Computed values

## amorphous HfO2 surface with an OH density of 6.7 nm⁻², reaction O-H* + HfCp(NMe2)3 → O-Hf(C5H5)(NMe2)2* + HNMe2 (HfCp(NMe2)3 = (cyclopentadienyl)tris(dimethylamido)hafnium) at a full inhibitor layer of 2,2,6,6-tetramethyl-3,5-heptanedione (enol) (bound by Hthd + OH* → C11H19O2* + H2O; 1.7 per nm²), less one molecule per cell,, 1.19 nm² supercell
rev-vdW-DF2//r²SCAN+rVV10 results
remark: not checked against measurements; one patch of a glass that a learned potential made
apparent barrier (transition state vs. separated reactants): -0.55 eV
activation energy Ea referenced to the adsorbed state: 0.36 eV
ΔETS, inhibited minus uninhibited surface, each at its best site: 0.85 eV
reaction energy from the separated reactants to the adsorbed products: -1.30 eV
overall energy change of reaction from isolated reactants to isolated products: -1.16 eV

## non-crystalline ZrO2, reaction Zr-O + H2 → Zr-H + H-O of one molecule with one Zr-O bond, single site chosen for a low-energy product: bond length 2.16 Å, Zr under attack bound to 6 O, departing O bound to 3 Zr with angles of 101° and 102° to that bond
r²SCAN+rVV10 results
remark: barely checked against measurements; a learned potential made the glass; other bonds change too; probably about 0.2 eV too low, to judge by coupled cluster on molecules; the search is unsure in glasses with a metal; the attacked bond doesn't fully break; includes a lasting rearrangement of the glass
barrier height ΔE‡ relative to the infinitely separated molecule and glass: 1.19 eV

## clean (100)-oriented TiN surface, reaction [C2H5O]* + RuCp2 → C5H5* + [C2H5O]Ru(C5H5) (RuCp2 = bis(cyclopentadienyl)ruthenium) at a full inhibitor layer of ethanol (bound by EtOH → C2H5O* + ½ H2; 6.7 per nm²), less one molecule per cell,, 1.78 nm² supercell
optB88-vdW//r²SCAN+rVV10 results
remark: not checked against measurements; a lower path may exist; from a constrained structure, not a true saddle
apparent barrier (transition state vs. separated reactants): 3.86 eV

## bare Ru(0001), reaction RuO4 → RuO3* + O* at a full inhibitor layer of trimethylamine (bound by NMe3 → C3H8N* + ½ H2; 3.2 per nm²), 1.57 nm² cell
r²SCAN+rVV10 results
remark: not checked against measurements; from a constrained structure, not a true saddle
apparent barrier (transition state vs. separated reactants): -4.57 eV
ΔETS, inhibited minus uninhibited surface, each at its best site: 0.69 eV

## amorphous Si3N4 with 4.3 NH2 and 4.3 NH per nm², reaction N-H* + HfCl4 → N-HfCl3* + HCl at a full inhibitor layer of benzotriazole (bound by benzotriazole + NH2* → C6H4N3* + NH3; 3.4 per nm²), 1.16 nm² cell
rev-vdW-DF2//r²SCAN+rVV10 results
remark: not checked against measurements; from a constrained structure, not a true saddle; its edge-sharing tetrahedra may be unusually reactive; one patch of a glass that a learned potential made; the slab has a lower form
apparent barrier (transition state vs. separated reactants): 1.50 eV
activation energy Ea referenced to the adsorbed state: 2.02 eV
ΔETS, inhibited minus uninhibited surface, each at its best site: 2.57 eV

## amorphous SiO2 surface with an OH density of 4.1 nm⁻², reaction [C2H3O2]* + AlMe3 → Me* + [C2H3O2]AlMe2 (AlMe3 = trimethylaluminium) at a full inhibitor layer of acetic acid (bound by AcOH + OH* → C2H3O2* + H2O; 3.4 per nm²), 1.45 nm² supercell
r²SCAN+rVV10 results
remark: not checked against measurements; from a constrained structure, not a true saddle; one patch of a glass that a learned potential made; the slab has a lower form
apparent barrier (transition state vs. separated reactants): -0.05 eV
activation energy Ea referenced to the adsorbed state: 1.20 eV

## bare W(110), reaction MoCl5 → MoCl5* (between the inhibitors) at a full inhibitor layer of 1-hexene (bound by BuCHCH2 → C6H11* + ½ H2; 3.4 per nm²), 1.48 nm² cell
rev-vdW-DF2//r²SCAN+rVV10 results
remark: not checked against measurements; the inhibitors move aside, over an unknown barrier; the top may be a constrained point on the way into the layer
apparent barrier (transition state vs. separated reactants): -1.03 eV

## amorphous Hf2Si2O5N2, reaction Hf-N + NH3 → Hf-NH2 + H-N of one molecule with one Hf-N bond, at one 2.01 Å bond picked for a low transition state and for a low product, with the attacked Hf bonded to 4 O and 2 N, and the leaving N to 2 Si and 1 Hf at angles of 121° and 138° to the bond
PBE0-D3(BJ) on r²SCAN+rVV10 geometries results
remark: barely checked against measurements; a learned potential made the glass; other bonds change too; probably about 0.2 eV too low, to judge by coupled cluster on molecules; the search is unsure in glasses with a metal; the attacked bond doesn't fully break; a higher saddle may lie on the way
barrier height ΔE‡ relative to the infinitely separated molecule and glass: -0.28 eV